{"compound": "aluminium", "space_group": "Fm-3m, cubic", "system": "I_Al", "method": "RPBE + defect scattering theory", "dρ_0/dc (c → 0) [μΩ cm per at.%]": 3.17}
{"compound": "the aqueous cleavage of the Ge-S bond of Ge(OH)3-SGeH3 (a cluster model of sulfur-passivated germanium) by HCl", "system": "3 further explicit waters, etchant at 1 mol/L, its parts already together, associative path", "method": "ωB97M-V/SMD//B3LYP-D4", "remark": "this method missed its lab check; in ωB97M-V/SMD it lies below a neighboring minimum, so is no barrier from that side", "Gibbs free energy of TS2 (Ge–S bond cleavage) relative to the separated reactants at 25 °C [kJ mol⁻¹]": 66.5}
{"compound": "bilayer of WSSe (Se-W-S from the bottom) on MoSSe (S-Mo-Se from the bottom) sliding from AbA BaB to AbA CbC stacking", "system": "site order bottom to top, uppercase = anion, coherently strained layers", "method": "r²SCAN+rVV10", "remark": "not checked against measurements", "in-plane lattice parameter a [Å]": 3.236, "biaxial strain of the MoSSe (S-Mo-Se from the bottom) layer [%]": 0.02, "magnitude of the electrostatic potential step across a lone MoSSe layer on this lattice [V]": 0.741, "biaxial strain of the WSSe (Se-W-S from the bottom) layer [%]": -0.02, "magnitude of the electrostatic potential step across a lone WSSe layer on this lattice [V]": 0.716, "change in the electrostatic potential step (top vacuum minus bottom vacuum) [mV]": -3.4}
{"compound": "model Ru native oxide: disordered RuO2 overlayer on Ru(0001), 3.8 OH per nm²", "system": "inhibitor layer of (dimethylamino)trimethylsilane (bound by SiMe3(NMe2) + H* → SiC3H9* + C2H7N), inhibitor coverage 0.6 nm⁻² (molecules), 1.57 nm² cell", "method": "r²SCAN+rVV10", "remark": "one patch of a glass that a learned potential made", "work function [eV]": 5.33}
{"compound": "wurtzite GaN alloyed with Ca and Hf at 4.17% and 4.17% of the cation sites, respectively", "system": "no applied stress, one SQS realization with cell contents Ga44Ca2Hf2N48", "method": "r²SCAN+rVV10", "mean BEC of Ga perpendicular to c [e]": 2.65, "average cc component of the Born effective charge tensor of Ga [e]": 2.79, "mean BEC of Ca perpendicular to c [e]": 2.17, "average cc component of the Born effective charge tensor of Ca [e]": 2.30, "mean BEC of Hf perpendicular to c [e]": 3.43, "average cc component of the Born effective charge tensor of Hf [e]": 4.00}
{"compound": "the reaction 6 AlH3(N(CH3)3)(g) + 1/2 [ScCl3]2(g) → Al3Sc(s) + 3 AlCl(g) + 6 N(CH3)3(g) + 9 H2(g)", "method": "rev-vdW-DF2", "remark": "this method missed its lab check, putting depositions too far uphill", "electronic contribution to the reaction energy [eV]": 4.68, "reaction Gibbs energy at 200 °C with all gaseous species at partial pressures of 1 bar [eV]": -2.60, "reaction Gibbs energy at 300 °C with all gaseous species at partial pressures of 1 bar [eV]": -4.01, "reaction Gibbs energy at 400 °C with all gaseous species at partial pressures of 1 bar [eV]": -5.42}
{"compound": "aqueous Si-Ge scission with OH⁻ as the etching species (Si(GeH3)2F-GeH3 cluster for SiGe)", "system": "associative pathway, 3 additional explicit waters, etchant concentration 1 mol/L", "method": "PBE0-D3(BJ)/SMD//B3LYP-D4", "remark": "this method missed its lab check; no saddle was found, so a constrained structure stands in for it", "Gibbs free energy of TS2 (Si–Ge bond cleavage) relative to the separated reactants at 25 °C [kJ mol⁻¹]": 0.9}
{"compound": "a-Si3N4 with 4.3 NH2/nm² and 4.3 NH/nm²", "system": "reaction N-H* + SiMe2(nOct)(NMe2) → N-SiMe2(nOct)* + HNMe2 (SiMe2(nOct)(NMe2) = (dimethylamino)dimethyl(octyl)silane), 10 Pa gas pressure, 2.33 nm² cell", "method": "transition-state theory on optB88-vdW//r²SCAN+rVV10", "remark": "r2SCAN+rVV10 missed its lab check on sticking probabilities; its edge-sharing tetrahedra may be unusually reactive; one patch of a glass that a learned potential made; the slab has a lower form", "Arrhenius Ea of the reaction from the adsorbed state at 250 °C [eV]": 1.45, "log10 of the forward rate constant from the adsorbed state (s⁻¹) at 250 °C": -2.7, "log10 of the reverse rate constant in s⁻¹ at 250 °C": -4.9, "log10 of the reaction probability per surface collision at 250 °C": -11.0}
{"compound": "interstitial O in amorphous InGaZnO4 of low density (5.53 g/cm³)", "system": "at a site where it rests at charge 0 as a peroxide ion, with O bonded to Ga at 1.91 Å, Zn at 2.02 Å, and O bonded to Zn at 1.90 Å, In at 2.20 Å", "method": "r2SCAN meta-GGA", "remark": "a learned potential made the glass; not checked against measurements, and a related check on crystals missed; a single hole may be bound too weakly; one site in one model; includes a lasting rearrangement of the glass; a lower form of another sort isn't counted", "U_eff [eV]": -0.45}
{"compound": "3C-SiC (F-43m) containing 1.8×10²¹ cm⁻³ of substitutional P_Si (3.7% of the Si sublattice)", "system": "periodically repeated neutral dopants, lattice constants fixed at the undoped r2SCAN values, no SOC", "method": "TASK on r²SCAN geometries", "remark": "the same calculation in HSE06 missed its lab check", "optical effective mass for the same electron doping modeled by a rigid Fermi-level shift in the undoped host [m0]": 0.356, "unscreened plasma energy of the undoped host in the rigid-band approximation at the same electron concentration [eV]": 2.63}
{"compound": "α-aluminium trifluoride", "space_group": "R-3c, rhombohedral", "system": "Ru_i", "method": "r2SCAN meta-GGA", "remark": "the spin is unsure; a lower state may be missing", "Ru site-projected magnetic moment inside the PAW augmentation sphere, defect charge -1 [Bohr magnetons]": 0.94}
{"compound": "[BiCl(H2O)7]²⁺ + Cl⁻ = [BiCl2(H2O)6]⁺ + H2O in aqueous solution", "method": "ωB97M-V/C-PCM//B3LYP-D4 with no outer waters", "remark": "the same calculation in ωB97M-V/SMD missed its lab check", "log10 of the association constant at 25 °C": 10.2}
{"compound": "gaseous Mo(O)H", "system": "name: hydridooxomolybdenum", "method": "ωB97M-V//ωB97X-D3(BJ)", "remark": "not checked against measurements", "vertical IE [eV]": 8.03, "AIE [eV]": 7.86, "vertical EA [eV]": 1.09}
{"compound": "the reaction MoCp2Cl2* + AlH2* → MoCp2Cl* + AlH2Cl* on Mo(110)", "method": "r²SCAN+rVV10//rev-vdW-DF2", "remark": "this method puts whole depositions too far uphill", "reaction energy for separately adsorbed reactants and products [eV]": -3.26}
{"compound": "SiH2Cl2 + Si2H6 → SiH3SiH2Cl + SiH3Cl (silylation, gas phase)", "method": "ωB97M-V//ωB97X-D3(BJ)", "remark": "not checked against measurements", "reaction enthalpy ΔHr (298 K) [kJ mol⁻¹]": 8.7, "ΔG of reaction at 100 °C and 1 bar [kJ mol⁻¹]": 4.6, "ΔG of reaction at 200 °C and 1 bar [kJ mol⁻¹]": 3.8, "ΔG of reaction at 300 °C and 1 bar [kJ mol⁻¹]": 3.0, "ΔG of reaction at 400 °C and 1 bar [kJ mol⁻¹]": 2.2}
{"compound": "loss of the cyclic CCH2CH2CHCHCH2CH2CH ligand from adsorbed Ir(cyclo-CCH2CH2CHCHCH2CH2CH) to the Ir(211) surface, leaving Ir*", "method": "harmonic transition-state theory on r²SCAN+rVV10//rev-vdW-DF2", "remark": "the same calculation in rev-vdW-DF2 missed its lab check on barriers; a much lower path may exist", "log10 kf(200 °C) in s⁻¹": -6.2, "log10 kf(300 °C) in s⁻¹": -2.6, "log10 kf(400 °C) in s⁻¹": -0.1, "log10 of the site-normalized backward rate constant in s⁻¹ at unit coverages, 300 °C": -0.8}
{"compound": "gas-phase dissociative electron attachment e⁻ + W(OMe)2 → W(OMe) + OCH3⁻", "method": "PBE0-D3(BJ)//ωB97X-D3(BJ)", "remark": "not checked against measurements; a ground state's spin is unsure", "thermodynamic threshold energy at 0 K [eV]": 3.67}
{"compound": "4H-carborundum", "system": "Nb_C, 4H, C(k) site, charge state +2, 1 unpaired electron, off-center Nb, free-carrier scattering neglected, defect concentration 1×10²⁰ cm⁻³, directionally averaged", "method": "HSE06 (partly with r²SCAN force constants) + T-matrix and Boltzmann transport", "remark": "the same calculation in r2SCAN missed its lab check on dopants that give free carriers; the defect's scattering is probably a little low; leaves out scattering by the defect's spin or reorientation; from a small supercell, whose images affect the defect strongly", "phonon thermal conductivity degradation (T = 300 K) [%]": 70, "increase in thermal resistivity at 300 K [m K/kW]": 5.0}
{"compound": "CH3-terminated Si(111) (one CH3 per top-layer Si)", "system": "etch step (*Si)3Si(CH3) + HF(g) → (*Si)3SiF + CH4(g) (HF replacing CH3), 1.15 nm² surface cell", "method": "RPBE//r²SCAN+rVV10", "remark": "not checked against measurements", "pre-reaction adsorption energy (negative = favorable) [eV]": -0.02, "ΔE (separated reactants → separated products) [eV]": -1.65, "reaction energy ΔEr (free reactants to adsorbed products, desorption excluded) [eV]": -1.58, "E_des of the gaseous product [eV]": -0.07}
{"compound": "dissociative (e,2e) reaction of gas-phase Al(SiH3)Cl2 leading to neutral Al(SiH3)Cl and the Cl⁺ ion", "method": "CCSD(T)//ωB97X-D3(BJ)", "remark": "not checked against measurements", "thermodynamic threshold energy at 0 K [eV]": 17.91}
{"compound": "Ru(C6H6)(chd) adsorbed on Ru(10-15)", "system": "chd: 1,3-cyclohexadiene", "method": "detailed balance with unit sticking on rev-vdW-DF2", "remark": "this method missed its lab check on binding energies; some starts fell apart, so it may be short-lived", "log10(k_des/s⁻¹) at 200 °C": -25.9, "log10(k_des/s⁻¹) at 300 °C": -18.1, "log10(k_des/s⁻¹) at 400 °C": -12.7}
{"compound": "W", "space_group": "Im-3m", "system": "under a constant hydrostatic pressure of 8 GPa, in tension along [111], other stresses relaxed, stress and strain counted from the hydrostatic state", "method": "RPBE", "remark": "not checked against measurements", "theoretical tensile strength, taken at the first true-stress peak [GPa]": 42.5, "ε_eng at peak tensile stress [%]": 25}
{"compound": "CH2CH(ads) → C2H2(ads) + H(ads) on the Pt(111) surface", "method": "rev-vdW-DF2", "dTS(C-H), breaking bond [Å]": 1.45, "abs(ν_imag) at the TS, rigid slab [cm-1]": 711, "net Bader charge of the adsorbate at the transition state [e]": -0.02, "ΔE_ZPE‡ for the forward reaction [eV]": -0.12}
{"compound": "gas-phase reaction MnCp2 → MnCp + Cp", "method": "PBE0-D3(BJ)", "remark": "a ground state's spin is unsure", "smallest Mn-C interatomic distance to the leaving ligand in the reactant [Å]": 2.363, "longest Mn-C bond length to the leaving ligand in the reactant [Å]": 2.416, "overall Wiberg-Mayer bond order between the leaving ligand and the rest of the complex": 0.63, "q_Bader(leaving ligand) in the reactant [e]": -0.64, "bond snapping energy (electronic, unrelaxed fragments) [kJ mol⁻¹]": 312}
{"compound": "Ta2Si", "space_group": "I4/mcm", "system": "Si on Ta's site", "method": "r²SCAN + defect scattering theory", "remark": "not checked against measurements; spin-orbit coupling would change it", "isotropic average of the dilute-limit defect resistivity per at.% [μΩ cm per at.%]": 32.9, "Δρ0,a/c in the dilute limit [μΩ cm per at.%]": 36.8, "dilute-limit defect resistivity per at.% for current along c [μΩ cm per at.%]": 25.1}
{"compound": "one strontium atom on free-standing monolayer 1H-MoS2 with a vacancy of one molybdenum and all its six sulfur neighbours", "method": "HSE06+rVV10 on r²SCAN+rVV10 geometries", "remark": "the same calculation in r2SCAN+rVV10 missed its lab check; the empty opening is metastable", "depth of the deepest binding site below the free-atom energy (positive if bound) [eV]": 5.50, "saddle-point energy for passing through, measured from the free-atom limit [eV]": -4.41, "energy relative to an adatom on the pristine sheet at its deepest site [eV]": -3.86, "energy of the penetration transition state referenced to the adatom on the pristine sheet [eV]": -2.77}
{"compound": "niobium substituted on the zirconium site at the 180° domain wall on (010) in ferroelectric Pca2_1 ZrO2", "system": "Pbca-like wall, tetragonal mode reversed, polar layers in registry, charge state +1, defect at (0, 0, 0) in the nonpolar parent cell, one defect per 54 Å² of wall, wall motion with O passing through the cation plane", "method": "PBEsol on r²SCAN+rVV10 geometries", "remark": "not checked against measurements; uncorrected for its images' field, which can attract the wall", "activation energy for the domain wall to step through the defect (easier direction) [eV]": 0.699, "migration barrier for the domain-wall step through the defect, harder direction [eV]": 0.707, "Ea for domain-wall motion past the defect (overall, easy direction) [eV]": 0.749, "highest overall energy barrier for domain-wall motion past the defect in the harder direction [eV]": 0.749}
{"compound": "bulk ZnO (P63mc) in which hafnium occupies 6.25% of the zinc positions (impurity density 2.6×10²¹ cm⁻³)", "system": "periodically repeated neutral dopants, lattice constants fixed at the undoped r2SCAN values, no SOC", "method": "TASK on r²SCAN geometries", "remark": "the same calculation in HSE06 missed its lab check", "c-axis optical effective mass of the undoped host at the same electron density in the rigid-band approximation [m0]": 0.639, "m_opt,⊥c (undoped host, RBA, matched electron concentration) [m0]": 0.683}
{"compound": "reaction CH2FCH2F(g) + e⁻ → CH2FCHF⁻(g, weakly bound fragment complex) + H(g)", "system": "parent molecule: 1,2-difluoroethane", "method": "r²SCAN-D4//ωB97X-D3(BJ)", "remark": "not checked against measurements", "thermodynamic threshold energy at 0 K [eV]": 2.05}
{"compound": "slab of Si0.5Ge0.5(100)-(2×1) with each dimer atom capped by a single H and HCl subsequently added at an areal density of 2.4 nm⁻²", "system": "recoil ejection of SiCl3 from the surface, single trajectory, recoil energy 3.928 eV, whole SiCl3 group kicked along the outward surface normal, 1 Si–Ge bond to the surface, group's Si atom 1.08 Å below the topmost atom, 1.22 nm² cell, 0 K", "method": "r²SCAN molecular dynamics", "restoring force on SiCl3 at 22.79 fs [eV/Å]": 1.79, "restoring force on SiCl3 at 46.99 fs [eV/Å]": 1.87, "restoring force on SiCl3 at 77.79 fs [eV/Å]": 1.77, "restoring force on SiCl3 at 119.59 fs [eV/Å]": 1.44, "restoring force on SiCl3 at 185.59 fs [eV/Å]": 0.47}
{"compound": "iridium monosilicide", "space_group": "Pnma, orthorhombic", "system": "Si lattice sites left vacant at random, defect-to-lattice-site ratio 3.0:100, corresponding to 6% of the silicon positions", "method": "r²SCAN on PBEsol geometries", "remark": "a cell changed shape, which a film might not allow", "density of states at the Fermi level [states/(eV atom)]": 0.22}
{"compound": "gas-phase reaction YCl2Br → YCl2 + Br", "method": "r²SCAN-D4//PBE0-D3(BJ)", "remark": "not checked against measurements", "enthalpy of bond dissociation at 298 K [kJ mol⁻¹]": 452.2}